Relaxed structures from a DFT study of Na on Al's site in Al7BN8 (Cm)

They can include metastable forms and reference structures, such as a clean host or a free molecule. Learned potentials proposed many of the starting structures, and made any amorphous part.

A periodic cell (Al41B6N48Na, charge +4), relaxed in DD-RSH-CAM with forces of up to 0.21 eV/Å left:
96
Lattice="9.7657 0 0.0055 4.8829 -9.1373 0.0027 -0.0177 0 -10.5579" pbc="T T T"
Al 9.727 -6.173 -10.477
N 12.998 -6.134 -10.542
Al 9.904 -3.117 -10.527
N 3.207 -0.068 -10.546
N 6.676 -6.78 -9.993
Al 12.373 -7.71 -9.87
Al 2.473 -1.463 -9.69
N 10.496 -7.609 -9.611
N 10.355 -4.656 -9.609
Al 2.478 -4.646 -9.633
N 5.435 -4.472 -9.615
Al 7.313 -4.424 -9.593
Al 7.338 -1.599 -9.647
N 5.489 -1.539 -9.602
N 10.352 -1.503 -9.619
N 6.619 -7.157 -8.818
Na 8.48 -8.287 -8.478
N 12.915 -7.94 -8.08
Al 9.805 -4.536 -7.854
Al 9.792 -1.588 -7.862
Al 10.969 -7.51 -7.837
Al 4.893 -4.536 -7.838
N 7.894 -4.417 -7.804
N 7.903 -1.79 -7.8
Al 4.998 -1.5 -7.83
Al 4.996 -7.655 -7.74
N 3.003 -4.649 -7.718
N 3.005 -1.356 -7.715
N 10.474 -9.073 -7.009
Al 7.202 -5.878 -6.98
B 7.329 -3.05 -6.983
N 10.41 -3.051 -6.982
N 5.686 -3.039 -6.997
Al 7.46 -0.227 -6.965
N 0.846 -0.089 -6.955
N 5.408 -6.062 -6.942
N 10.702 -5.944 -6.921
Al 2.467 -3.012 -6.931
B 12.139 -5.58 -6.685
B 2.284 -0.453 -6.708
N 7.971 -6.135 -5.361
N 12.708 -5.995 -5.357
N 7.842 -3.055 -5.416
N 2.946 -0.052 -5.424
Al 9.767 -9.128 -5.294
Al 9.732 -3.052 -5.266
Al 9.841 -6.091 -5.23
Al 4.83 -6.049 -5.214
N 3.1 -3.045 -5.222
Al 4.983 -3.031 -5.246
Al 0.078 -0.017 -5.194
N 7.994 -0.004 -5.25
N 5.45 -7.584 -4.381
Al 7.321 -7.595 -4.399
N 10.329 -7.629 -4.364
Al 12.205 -7.644 -4.374
N 5.492 -4.563 -4.365
Al 7.362 -4.601 -4.388
N 10.379 -1.563 -4.364
N 5.462 -1.484 -4.366
Al 7.338 -1.509 -4.364
Al 2.428 -4.478 -4.273
N 10.318 -4.549 -4.324
Al 2.483 -1.593 -4.283
Al 4.916 -7.629 -2.606
Al 9.815 -7.603 -2.574
N 7.88 -7.455 -2.558
Al 4.919 -4.497 -2.62
Al 4.924 -1.526 -2.576
Al 9.84 -1.548 -2.622
N 7.916 -1.422 -2.557
N 12.774 -7.744 -2.546
N 7.886 -4.734 -2.54
Al 9.804 -4.603 -2.542
N 3.005 -4.436 -2.478
N 3.008 -1.665 -2.487
N 5.693 -6.062 -1.859
B 7.264 -6.085 -1.945
N 5.552 -9.13 -1.752
N 5.716 -0.003 -1.771
B 7.314 -0.05 -1.813
Al 12.236 -6.103 -1.705
Al 7.355 -3.057 -1.716
N 10.567 -3.051 -1.72
B 2.43 -3.044 -1.695
N 5.519 -3.034 -1.699
Al 7.404 -9.111 -1.632
N 10.378 -6.109 -1.644
N 7.854 -0.107 -0.251
Al 9.645 -0.345 -0.217
Al 5.065 -5.886 -0.149
N 2.932 -3.083 -0.08
N 7.715 -6.114 -0.032
N 8.041 -3.061 0.001
Al 4.824 -2.981 0.002
Al 5.037 -0.024 -0.016

A periodic cell (Al41B6N48Na, charge +2), relaxed in DD-RSH-CAM with forces of up to 0.10 eV/Å left:
96
Lattice="9.7657 0 0.0055 4.8829 -9.1373 0.0027 -0.0177 0 -10.5579" pbc="T T T"
Al 10.034 -6.175 -10.466
N 8.011 -3.108 -10.546
Al 9.897 -3.072 -10.546
Al 2.511 -1.541 -9.761
N 10.645 -7.685 -9.693
Al 12.543 -7.634 -9.711
Al 2.514 -4.603 -9.656
N 5.52 -4.591 -9.653
Al 7.353 -1.562 -9.679
N 10.392 -1.517 -9.657
N 5.027 -7.685 -9.614
N 10.407 -4.579 -9.605
N 5.482 -1.596 -9.628
N 8.335 -6.111 -9.481
Al 7.343 -4.4 -9.46
Na 7.085 -8.264 -8.982
N 8.415 -6.674 -8.368
Al 10.219 -7.519 -7.952
Al 4.942 -4.558 -7.87
Al 4.939 -1.483 -7.865
Al 9.808 -1.538 -7.899
Al 4.825 -7.573 -7.817
N 3.058 -4.688 -7.808
Al 9.846 -4.487 -7.835
N 7.902 -1.565 -7.815
N 2.983 -1.381 -7.756
N 12.717 -7.446 -7.708
N 7.902 -4.189 -7.693
N 10.361 -9.079 -7.018
Al 12.221 -9.127 -6.955
N 5.562 -6.093 -7.024
B 12.229 -6.057 -6.957
N 10.625 -5.995 -6.984
Al 7.358 -5.804 -6.977
Al 2.485 -3.096 -6.975
N 5.675 -3.005 -7.012
N 10.425 -2.998 -6.977
B 7.331 -2.947 -6.968
N 0.853 -0.034 -7
B 2.288 -0.459 -6.755
N 12.737 -6.079 -5.395
N 7.84 -2.996 -5.384
N 2.933 -0.08 -5.44
Al 4.861 -6.085 -5.289
N 7.997 -6.1 -5.317
Al 9.878 -6.086 -5.266
N 3.107 -3.064 -5.259
Al 4.981 -3.037 -5.262
Al 9.738 -3.029 -5.27
Al 4.859 -0.01 -5.298
Al 0.067 -0.017 -5.234
N 7.974 -0.003 -5.246
Al 7.327 -7.612 -4.477
N 5.47 -7.597 -4.396
N 10.332 -7.64 -4.378
Al 12.227 -7.642 -4.372
N 5.491 -4.593 -4.384
Al 7.361 -4.569 -4.427
Al 2.461 -4.545 -4.376
N 10.339 -4.545 -4.358
N 5.455 -1.494 -4.367
N 10.361 -1.548 -4.352
Al 2.462 -1.625 -4.313
Al 7.334 -1.484 -4.344
Al 4.918 -7.673 -2.614
Al 9.828 -7.621 -2.591
N 7.87 -7.452 -2.613
N 7.873 -4.781 -2.57
Al 9.825 -4.611 -2.582
N 3.011 -4.454 -2.551
Al 4.917 -4.548 -2.614
Al 4.928 -1.548 -2.578
Al 9.824 -1.535 -2.578
N 12.784 -7.746 -2.547
N 3.014 -1.685 -2.528
N 7.906 -1.45 -2.535
B 7.199 -6.126 -2.244
N 5.753 -6.117 -1.809
N 5.704 -0.02 -1.776
N 10.375 -6.114 -1.696
Al 12.243 -6.104 -1.741
B 2.449 -3.074 -1.744
N 5.53 -3.072 -1.732
Al 7.354 -3.083 -1.708
N 10.57 -3.077 -1.744
B 7.317 -0.065 -1.73
N 0.66 -0.013 -1.75
Al 2.492 -0.005 -1.68
N 2.995 -3.099 -0.152
N 7.867 -0.107 -0.224
N 3.232 -0.1 -0.055
Al 9.736 -0.061 -0.052
Al 5.003 -6.124 -0.004
N 12.896 -6.041 -0.048
Al 4.886 -3.069 -0.019
Al 5.05 -0.026 0.001

A periodic cell (Al41B6N48Na, charge +1, net moment 1 μB), relaxed in DD-RSH-CAM with forces of up to 0.16 eV/Å left:
96
Lattice="9.7657 0 0.0055 4.8829 -9.1373 0.0027 -0.0177 0 -10.5579" pbc="T T T"
Al 5.001 -6.122 -10.55
N 8.012 -3.112 -10.544
Al 9.9 -3.086 -10.537
Al 5.045 -0.016 -10.546
Al 9.931 -6.162 -10.423
Al 2.51 -1.543 -9.754
N 10.642 -7.667 -9.682
Al 12.534 -7.622 -9.69
Al 2.521 -4.608 -9.65
N 5.519 -4.578 -9.652
Al 7.355 -1.571 -9.671
N 10.389 -1.522 -9.658
N 5.024 -7.692 -9.617
N 8.23 -6.13 -9.572
N 10.435 -4.575 -9.596
N 5.486 -1.593 -9.624
Al 7.365 -4.452 -9.471
Na 7.121 -8.166 -9.102
N 8.417 -6.672 -8.318
Al 10.115 -7.476 -7.957
Al 4.96 -4.553 -7.869
Al 9.804 -1.552 -7.9
Al 4.94 -1.473 -7.863
Al 4.854 -7.574 -7.819
N 3.08 -4.687 -7.804
Al 9.82 -4.54 -7.845
N 7.901 -1.549 -7.811
N 2.982 -1.389 -7.759
N 12.758 -7.437 -7.696
N 7.887 -4.172 -7.693
N 10.353 -9.058 -7.024
Al 12.214 -9.096 -6.968
N 5.579 -6.086 -7.02
N 10.674 -6.003 -6.965
Al 7.394 -5.826 -7.015
Al 2.478 -3.114 -6.981
N 5.674 -2.991 -7.005
N 10.415 -3.024 -6.987
B 7.326 -2.94 -6.974
N 0.853 -0.045 -7.003
B 12.244 -6.067 -6.943
B 2.287 -0.461 -6.768
N 12.759 -6.08 -5.368
N 7.843 -2.991 -5.378
N 2.935 -0.085 -5.443
Al 4.875 -6.084 -5.294
N 8.006 -6.097 -5.321
Al 9.892 -6.089 -5.269
N 3.103 -3.067 -5.262
Al 4.978 -3.034 -5.263
Al 9.739 -3.038 -5.277
Al 4.864 -0.002 -5.301
Al 0.063 -0.019 -5.241
N 7.968 0 -5.248
Al 7.331 -7.61 -4.489
N 5.473 -7.602 -4.396
N 10.336 -7.638 -4.364
Al 12.232 -7.64 -4.364
N 5.49 -4.588 -4.38
Al 7.36 -4.571 -4.443
Al 2.464 -4.548 -4.37
N 10.357 -1.552 -4.355
N 5.454 -1.49 -4.366
N 10.342 -4.548 -4.349
Al 2.459 -1.627 -4.321
Al 7.335 -1.483 -4.345
Al 4.918 -7.675 -2.611
Al 9.826 -7.616 -2.576
N 7.866 -7.455 -2.621
N 7.87 -4.781 -2.579
Al 9.824 -4.616 -2.573
Al 4.915 -4.548 -2.608
Al 4.925 -1.542 -2.575
Al 9.824 -1.541 -2.577
N 12.785 -7.744 -2.538
N 3.008 -4.458 -2.546
N 3.013 -1.687 -2.54
N 7.907 -1.449 -2.536
B 7.196 -6.126 -2.252
N 5.751 -6.119 -1.814
N 5.706 -0.02 -1.772
N 10.364 -6.112 -1.669
Al 12.231 -6.104 -1.712
B 2.45 -3.08 -1.735
N 5.531 -3.067 -1.733
Al 7.358 -3.084 -1.704
N 10.571 -3.079 -1.742
B 7.315 -0.061 -1.722
N 0.659 -0.018 -1.747
Al 2.495 -0.013 -1.685
N 2.998 -3.098 -0.156
N 7.861 -0.106 -0.219
N 3.249 -0.139 -0.075
N 12.918 -6.042 -0.04
Al 4.888 -3.068 -0.013
Al 9.727 -0.065 -0.045

A periodic cell (Al41B6N48Na, charge -1, net moment 1 μB), relaxed in DD-RSH-CAM with forces of up to 0.23 eV/Å left:
96
Lattice="9.7657 0 0.0055 4.8829 -9.1373 0.0027 -0.0177 0 -10.5579" pbc="T T T"
Al 4.875 -3.054 -10.551
Al 4.974 -6.102 -10.532
Al 9.881 -3.051 -10.533
N 8.014 -3.019 -10.537
Al 5.152 -0.015 -10.549
Al 7.378 -4.545 -9.686
N 5.171 -7.655 -9.63
Na 7.377 -7.677 -9.624
N 10.365 -7.588 -9.628
Al 12.329 -7.563 -9.632
Al 2.471 -4.601 -9.639
N 5.487 -4.551 -9.64
N 10.368 -4.589 -9.63
N 5.518 -1.573 -9.624
Al 7.382 -1.566 -9.633
Al 2.472 -1.54 -9.607
N 10.373 -1.494 -9.636
Al 4.964 -4.597 -7.863
Al 9.832 -4.563 -7.856
Al 4.961 -1.528 -7.856
Al 9.827 -7.651 -7.825
Al 4.925 -7.603 -7.849
N 3.039 -4.704 -7.8
N 7.917 -4.46 -7.807
N 7.937 -1.645 -7.799
Al 9.856 -1.521 -7.844
N 3.053 -1.429 -7.803
N 12.761 -7.473 -7.741
N 7.992 -7.792 -7.522
N 5.71 -9.128 -6.99
N 5.544 -6.099 -6.987
Al 7.391 -6.127 -6.956
N 10.585 -6.088 -7.004
B 12.202 -6.117 -6.986
Al 2.504 -3.061 -6.986
N 5.716 -3.059 -7.017
B 7.341 -3.059 -7.001
N 10.429 -3.048 -6.994
N 5.559 -0.036 -6.981
Al 7.383 -0.006 -6.966
B 7.366 -9.06 -6.921
N 12.747 -6.096 -5.386
N 7.862 -3.041 -5.424
Al 4.88 -6.094 -5.276
Al 9.884 -6.093 -5.255
N 3.134 -3.055 -5.259
Al 9.76 -3.052 -5.283
Al 5.011 -3.047 -5.266
N 2.975 -0.037 -5.318
Al 4.869 -0.007 -5.278
N 8.01 -6.067 -5.219
Al 0.137 -0.001 -5.247
N 8.024 -0.002 -5.243
Al 7.384 -7.575 -4.356
N 10.382 -7.643 -4.366
Al 12.262 -7.648 -4.361
N 5.485 -4.587 -4.362
Al 7.365 -4.577 -4.38
Al 2.497 -4.544 -4.372
N 10.387 -4.542 -4.362
Al 2.484 -1.582 -4.359
N 5.501 -1.507 -4.36
Al 7.38 -1.493 -4.373
N 5.5 -7.589 -4.349
N 10.37 -1.561 -4.347
Al 4.966 -7.61 -2.569
Al 9.842 -7.598 -2.59
Al 4.962 -4.552 -2.578
N 7.921 -4.627 -2.581
Al 9.83 -4.576 -2.588
Al 4.96 -1.539 -2.586
Al 9.837 -1.515 -2.571
N 12.816 -7.738 -2.521
N 7.932 -7.492 -2.526
N 3.043 -4.434 -2.529
N 3.037 -1.679 -2.522
N 7.926 -1.39 -2.53
Al 7.373 -9.133 -1.772
N 5.729 0 -1.776
N 5.544 -9.136 -1.709
N 5.705 -6.073 -1.734
N 10.436 -6.09 -1.742
Al 12.263 -6.084 -1.712
B 7.359 -6.016 -1.689
B 2.457 -3.053 -1.725
N 5.548 -3.038 -1.712
Al 7.392 -3.032 -1.702
N 10.595 -3.047 -1.731
B 7.338 -0.011 -1.736
N 7.922 -5.912 -0.279
N 7.807 -0.022 -0.153
N 2.99 -3.052 -0.13
N 3.296 -0.265 -0.141
Al 9.751 -6.084 -0.022
N 12.868 -6.049 0.003
Al 9.714 -0.005 0.001

A periodic cell (Al41B6N48Na, charge -2), relaxed in DD-RSH-CAM with forces of up to 0.16 eV/Å left:
96
Lattice="9.7657 0 0.0055 4.8829 -9.1373 0.0027 -0.0177 0 -10.5579" pbc="T T T"
Al 4.911 -6.122 -10.497
Al 4.853 -3.051 -10.544
Al 9.883 -3.054 -10.537
N 8.008 -3.023 -10.546
Al 5 -0.027 -10.532
Al 9.706 -0.016 -10.546
Al 7.352 -4.548 -9.712
Al 2.503 -1.508 -9.651
N 5.141 -7.662 -9.604
N 10.354 -7.599 -9.62
Al 12.294 -7.592 -9.632
N 5.469 -4.569 -9.644
N 10.331 -4.611 -9.638
Al 12.209 -4.611 -9.64
N 5.511 -1.578 -9.617
Al 7.366 -1.555 -9.65
N 10.374 -1.51 -9.633
Na 7.35 -7.685 -9.536
Al 4.952 -4.6 -7.861
Al 9.814 -4.574 -7.86
Al 4.941 -1.532 -7.858
Al 9.858 -1.526 -7.854
Al 9.815 -7.66 -7.818
Al 4.897 -7.609 -7.831
N 3.023 -4.719 -7.803
N 7.901 -4.475 -7.829
N 7.931 -1.633 -7.82
N 3.044 -1.439 -7.795
N 12.738 -7.48 -7.734
N 7.991 -7.785 -7.462
N 5.7 -9.129 -6.975
N 5.535 -6.102 -6.978
N 10.57 -6.098 -6.998
B 12.19 -6.125 -6.984
Al 2.495 -3.062 -6.994
N 5.699 -3.062 -7.021
N 10.418 -3.057 -7.002
B 7.333 -3.035 -7.019
N 5.544 -0.045 -6.965
Al 7.368 -0.015 -6.963
B 7.354 -9.052 -6.892
Al 7.384 -6.122 -6.93
N 7.849 -3.013 -5.508
N 12.748 -6.112 -5.388
Al 4.877 -6.1 -5.266
N 3.135 -3.06 -5.269
Al 9.746 -3.07 -5.285
Al 5.007 -3.05 -5.261
N 2.954 -0.037 -5.279
Al 4.85 -0.017 -5.261
N 7.996 -6.053 -5.183
Al 9.874 -6.091 -5.246
Al 0.118 -0.011 -5.24
N 8.005 -0.002 -5.238
Al 12.236 -7.649 -4.354
Al 2.526 -4.555 -4.376
N 5.491 -4.595 -4.352
N 10.442 -4.552 -4.399
Al 7.381 -4.502 -4.411
Al 7.38 -1.503 -4.357
N 5.48 -7.598 -4.335
Al 7.358 -7.566 -4.317
N 10.345 -7.647 -4.344
Al 2.466 -1.603 -4.347
N 10.343 -1.574 -4.347
N 5.499 -1.516 -4.345
N 8.082 -4.173 -2.806
Al 4.919 -7.666 -2.566
Al 9.816 -7.597 -2.555
Al 5.005 -4.576 -2.558
Al 9.846 -4.501 -2.634
Al 4.943 -1.541 -2.564
Al 9.807 -1.538 -2.566
N 12.785 -7.708 -2.519
N 7.874 -7.518 -2.45
N 3.073 -4.461 -2.529
N 3.033 -1.713 -2.548
N 7.896 -1.281 -2.506
N 10.396 -6.056 -1.76
N 10.583 -9.126 -1.745
B 12.201 -9.128 -1.724
N 5.702 -6.167 -1.691
Al 12.232 -6.07 -1.716
B 2.472 -3.053 -1.709
N 5.549 -3.046 -1.697
N 10.637 -3.038 -1.72
Al 7.397 -2.937 -1.724
Al 2.494 -0.098 -1.675
N 0.648 -0.03 -1.713
B 7.222 -6.434 -1.491
N 7.883 -5.964 -0.296
N 2.981 -3.099 -0.116
N 3.236 -0.213 -0.082
N 7.82 -0.018 -0.148
Al 9.738 -6.112 -0.031
N 12.823 -6.072 0.006

A periodic cell (Al41B6N48Na, charge -1, net moment 1 μB), relaxed in DD-RSH-CAM with forces of up to 0.21 eV/Å left:
96
Lattice="9.7657 0 0.0055 4.8829 -9.1373 0.0027 -0.0177 0 -10.5579" pbc="T T T"
Al 4.919 -6.123 -10.496
N 12.812 -6.065 -10.547
Al 4.868 -3.06 -10.545
Al 9.875 -3.056 -10.539
N 8.006 -3.032 -10.546
Al 5.136 -0.026 -10.541
Al 9.677 -0.014 -10.542
Al 7.349 -4.556 -9.702
N 5.167 -7.67 -9.612
Na 7.368 -7.722 -9.551
N 10.326 -7.595 -9.621
Al 12.287 -7.575 -9.621
N 5.467 -4.57 -9.641
N 10.336 -4.605 -9.638
Al 12.213 -4.611 -9.626
Al 2.455 -1.565 -9.583
N 5.507 -1.579 -9.619
Al 7.372 -1.573 -9.636
N 10.36 -1.504 -9.625
Al 4.951 -4.599 -7.856
Al 9.812 -4.571 -7.857
Al 4.943 -1.532 -7.851
Al 9.809 -7.656 -7.804
Al 4.903 -7.608 -7.834
N 3.024 -4.714 -7.798
N 7.902 -4.477 -7.83
N 7.922 -1.633 -7.815
Al 9.841 -1.524 -7.836
N 3.042 -1.444 -7.793
N 12.738 -7.478 -7.739
N 7.98 -7.791 -7.475
N 5.697 -9.128 -6.972
N 5.532 -6.102 -6.98
N 10.571 -6.097 -7
B 12.19 -6.124 -6.98
Al 2.492 -3.07 -6.977
N 5.699 -3.06 -7.021
N 10.417 -3.054 -7
B 7.331 -3.036 -7.013
N 5.54 -0.042 -6.967
Al 7.365 -0.012 -6.96
B 7.342 -9.044 -6.885
Al 7.38 -6.119 -6.936
N 7.848 -3.013 -5.505
N 12.747 -6.109 -5.388
Al 4.875 -6.099 -5.268
N 3.138 -3.055 -5.258
Al 5.01 -3.051 -5.26
Al 9.746 -3.067 -5.282
N 2.952 -0.029 -5.279
Al 4.851 -0.014 -5.261
N 12.887 -9.135 -5.234
N 7.998 -6.051 -5.19
Al 9.877 -6.085 -5.247
Al 0.113 -0.007 -5.237
Al 12.233 -7.646 -4.357
Al 2.525 -4.553 -4.373
N 5.489 -4.596 -4.351
Al 7.38 -4.503 -4.411
N 10.441 -4.548 -4.398
Al 2.464 -1.598 -4.353
N 5.498 -1.514 -4.35
Al 7.378 -1.501 -4.364
N 5.479 -7.595 -4.33
Al 7.354 -7.556 -4.331
N 10.342 -7.643 -4.346
N 10.345 -1.569 -4.339
N 8.08 -4.184 -2.8
Al 4.906 -7.654 -2.569
Al 9.82 -7.585 -2.565
Al 5.006 -4.57 -2.56
Al 9.847 -4.497 -2.636
Al 4.958 -1.544 -2.578
Al 9.797 -1.539 -2.565
N 12.777 -7.707 -2.515
N 3.069 -4.445 -2.517
N 3.042 -1.694 -2.525
N 7.891 -1.281 -2.504
N 7.872 -7.52 -2.446
N 10.58 -9.123 -1.762
N 10.395 -6.051 -1.758
Al 2.453 -0.076 -1.758
B 12.206 -9.124 -1.741
N 5.7 -6.161 -1.693
Al 12.231 -6.063 -1.712
B 2.468 -3.05 -1.708
N 5.55 -3.042 -1.698
N 10.64 -3.031 -1.717
Al 7.396 -2.943 -1.725
N 0.633 -0.023 -1.705
B 7.215 -6.426 -1.492
N 7.877 -5.985 -0.288
N 2.99 -3.063 -0.109
N 3.276 -0.29 -0.124
N 7.789 -0.015 -0.135
Al 9.736 -6.096 -0.035

A periodic cell (Al41B6N48Na, net moment 2 μB), relaxed in DD-RSH-CAM with forces of up to 0.18 eV/Å left:
96
Lattice="9.7657 0 0.0055 4.8829 -9.1373 0.0027 -0.0177 0 -10.5579" pbc="T T T"
Al 4.943 -6.098 -10.54
N 8.018 -3.028 -10.542
Al 9.899 -3.04 -10.538
Al 5.009 -0.027 -10.547
Al 2.476 -4.593 -9.654
Al 2.498 -1.473 -9.674
N 5.226 -7.624 -9.621
Na 7.423 -7.576 -9.574
N 10.364 -7.591 -9.625
Al 12.325 -7.588 -9.65
N 5.477 -4.554 -9.64
N 10.363 -4.592 -9.633
Al 7.332 -4.459 -9.635
N 5.513 -1.571 -9.622
Al 7.374 -1.544 -9.649
N 10.372 -1.497 -9.639
Al 4.907 -7.611 -7.851
Al 4.939 -4.595 -7.861
Al 9.836 -4.567 -7.86
Al 4.954 -1.526 -7.86
Al 9.855 -1.538 -7.863
Al 9.952 -7.649 -7.825
N 12.748 -7.487 -7.751
N 3.027 -4.71 -7.806
N 7.916 -4.474 -7.815
N 7.929 -1.662 -7.799
N 3.036 -1.407 -7.788
N 8.012 -7.819 -7.43
N 5.532 -6.103 -6.991
N 10.586 -6.087 -6.997
B 12.212 -6.11 -6.982
Al 2.495 -3.06 -6.991
N 5.71 -3.06 -7.015
N 10.422 -3.057 -7
B 7.326 -3.027 -6.989
N 0.829 -0.008 -7.002
N 5.563 -0.041 -6.972
Al 7.391 -0.026 -6.96
Al 7.35 -6.049 -6.921
B 2.453 -0.052 -6.921
N 12.741 -6.1 -5.391
N 7.859 -3.047 -5.42
N 2.983 -0.034 -5.352
Al 4.869 -6.103 -5.27
N 3.133 -3.058 -5.271
Al 5.007 -3.052 -5.259
Al 9.76 -3.051 -5.288
Al 4.886 -0.021 -5.263
N 8.017 -6.088 -5.229
Al 9.898 -6.095 -5.243
Al 0.13 -0.01 -5.249
N 8.022 -0.011 -5.243
Al 12.262 -7.657 -4.359
N 5.498 -7.596 -4.357
Al 7.374 -7.592 -4.352
N 10.379 -7.649 -4.361
N 5.491 -4.599 -4.362
Al 7.365 -4.583 -4.38
Al 2.495 -4.541 -4.377
N 10.38 -4.543 -4.364
Al 2.484 -1.594 -4.35
N 10.372 -1.563 -4.358
N 5.5 -1.516 -4.352
Al 7.378 -1.496 -4.358
Al 4.967 -7.635 -2.574
Al 9.842 -7.613 -2.581
N 7.927 -4.656 -2.562
Al 4.955 -4.551 -2.58
Al 9.852 -4.571 -2.59
Al 4.946 -1.538 -2.572
Al 9.849 -1.511 -2.574
N 12.817 -7.745 -2.523
N 7.922 -7.477 -2.531
N 3.044 -4.445 -2.54
N 3.032 -1.684 -2.545
N 7.931 -1.398 -2.525
B 7.334 -6.051 -1.798
N 10.443 -6.092 -1.752
N 5.728 -0.002 -1.753
N 5.712 -6.085 -1.742
Al 12.276 -6.092 -1.731
B 2.46 -3.052 -1.73
N 10.596 -3.051 -1.737
N 5.547 -3.045 -1.71
Al 7.384 -3.024 -1.705
N 0.669 -0.005 -1.719
Al 2.515 -0.016 -1.689
B 7.334 -0.01 -1.727
N 7.955 -5.827 -0.363
N 2.976 -3.072 -0.131
N 3.237 -0.148 -0.074
N 7.846 -0.019 -0.15
Al 4.878 -9.128 0.001
Al 9.867 -6.091 -0.023
N 12.849 -6.065 -0.002
Al 4.868 -3.041 0

A periodic cell (Al41B6N48Na, charge +3, net moment 1 μB), relaxed in DD-RSH-CAM:
96
Lattice="9.7657 0 0.0055 4.8829 -9.1373 0.0027 -0.0177 0 -10.5579" pbc="T T T"
Al 10.018 -6.153 -10.473
N 8.008 -3.109 -10.547
Al 9.885 -3.076 -10.549
N 10.617 -7.665 -9.69
Al 12.515 -7.626 -9.699
Al 2.46 -1.619 -9.679
Al 7.367 -1.576 -9.664
N 10.374 -1.515 -9.65
N 5.115 -7.683 -9.622
Al 2.518 -4.613 -9.645
N 5.513 -4.587 -9.649
N 10.409 -4.574 -9.603
N 5.485 -1.596 -9.635
N 8.315 -6.115 -9.487
Al 7.335 -4.401 -9.458
Na 7.132 -8.332 -8.958
N 8.397 -6.679 -8.375
Al 10.207 -7.514 -7.94
Al 4.941 -4.559 -7.865
Al 4.952 -1.486 -7.863
Al 9.792 -1.537 -7.883
Al 4.839 -7.571 -7.83
N 3.055 -4.688 -7.802
Al 9.843 -4.482 -7.831
N 7.896 -1.568 -7.809
N 2.982 -1.378 -7.768
N 12.724 -7.448 -7.729
N 7.902 -4.191 -7.693
N 10.357 -9.077 -7.022
Al 12.221 -9.122 -6.96
N 5.559 -6.092 -7.024
N 10.623 -5.992 -6.986
B 12.229 -6.048 -6.957
Al 7.352 -5.802 -6.974
Al 2.482 -3.105 -6.959
N 5.673 -3.006 -7.012
B 7.33 -2.951 -6.964
N 10.425 -2.994 -6.973
N 0.854 -0.035 -6.999
B 2.28 -0.459 -6.748
N 12.733 -6.077 -5.397
N 7.839 -2.995 -5.382
N 2.932 -0.081 -5.443
Al 4.859 -6.085 -5.291
N 7.997 -6.098 -5.317
Al 9.877 -6.081 -5.266
N 3.11 -3.058 -5.251
Al 4.984 -3.04 -5.262
Al 9.737 -3.027 -5.265
Al 4.86 -0.007 -5.3
N 7.974 0.001 -5.252
Al 0.064 -0.012 -5.233
Al 7.323 -7.607 -4.489
N 5.469 -7.595 -4.392
N 10.329 -7.636 -4.382
Al 12.224 -7.642 -4.379
N 5.486 -4.594 -4.381
Al 7.356 -4.57 -4.43
Al 2.457 -4.541 -4.374
N 10.338 -4.543 -4.356
N 5.455 -1.492 -4.373
Al 7.335 -1.48 -4.351
Al 2.46 -1.621 -4.316
N 10.362 -1.543 -4.347
Al 4.91 -7.664 -2.616
Al 9.831 -7.611 -2.601
N 7.868 -7.455 -2.604
N 7.872 -4.78 -2.57
Al 9.824 -4.609 -2.584
Al 4.917 -4.543 -2.612
Al 4.942 -1.548 -2.592
Al 9.816 -1.534 -2.579
N 12.779 -7.749 -2.545
N 3.007 -4.444 -2.541
N 3.023 -1.663 -2.51
N 7.904 -1.438 -2.531
B 7.193 -6.115 -2.244
Al 7.339 -9.128 -1.759
N 5.749 -6.113 -1.812
B 7.328 -0.054 -1.756
N 5.705 -0.015 -1.794
N 10.375 -6.111 -1.696
Al 12.242 -6.101 -1.734
B 2.439 -3.083 -1.743
N 5.529 -3.065 -1.734
Al 7.352 -3.082 -1.71
N 10.571 -3.071 -1.741
N 0.645 -0.009 -1.74
N 7.846 -0.096 -0.208
N 2.998 -3.085 -0.146
N 3.277 -0.199 -0.106
Al 5.018 -6.124 -0.003
N 12.905 -6.049 -0.039
Al 4.895 -3.077 -0.021
Al 5.192 -0.027 -0.01
Al 9.722 -0.049 -0.042
